DFT results

r²SCAN run on La5Pd2As (space group No. 140) finished: formation energy = -0.8 eV/atom
r²SCAN run on Ta6RhSb (space group Pm-3) finished: formation energy = -0.2 eV/atom
r²SCAN run on Sr2Rh3Ge (space group No. 166) finished: formation energy = -0.5 eV/atom
r²SCAN run on CoNiSn2 (space group No. 10) finished: formation energy = -0.1 eV/atom